DFT results

When neutral interstitial Sc (Sc_{i}) in monoclinic Sc2Ga2GeO8 (C2/m, #12) (26-atom simulation cell, with respect to the elemental phases) is calculated with LDA (remark: doubtful: it includes the strain energy of another functional's geometry), the formation energy is -1.94 eV.
We ran LDA on a neutral N-site vacancy (V_{N}) in rock salt ScN (Sc-rich limit, 32-atom supercell) (remark: doubtful: it includes the strain energy of another functional's geometry) and found that its formation energy is -0.70 eV.
When the (100) surface plane of tetragonal PdZrAs2 (P4/nmm, #129) (d_slab = 13.5 Å) is calculated with HSE (remark: doubtful: it includes the strain energy of another functional's geometry), the surface energy is 1.35 J m⁻².
When rhombohedral Ca3NiMnO6 (R-3c, #167) is calculated with HSE (remark: not the ground state), the strong-absorption onset (α = 10 μm⁻¹) is 4.889 eV, the reflectivity R(λ = 589 nm) is 12.15 %, the refractive index at a wavelength of 589 nm is 2.070, the absorption index k at 589 nm is 0.000, the refractive index at a wavelength of 193 nm is 2.126 and the absorption index k at 193 nm is 0.799.
When Sn on the Ga site (Sn_{Ga}) (site 1 of 3) in hexagonal InGa3Te4 (P63mc, #186) (substituted fraction x = 1/18) is calculated with rVV10, the substitution energy E_sub is 0.77 eV.
When a sheet of rhombohedral Sb2S2Te (R3m, #160) (3-layer) is calculated with vdW-DF3-opt2, the energy of cleavage is 0.49 J m⁻².
When the (001) surface plane of monoclinic Mg3MoN4 (C2/m, #12) (d_slab = 12.1 Å) is calculated with AM05, the electron affinity χ is 1.97 eV.
We ran PET-OMat-S (machine-learned potential) on orthorhombic LaY2RhPd2Sn3 (Amm2, #38) (remark: without LO-TO splitting) and found that its highest Γ-point phonon frequency is 187 1/cm.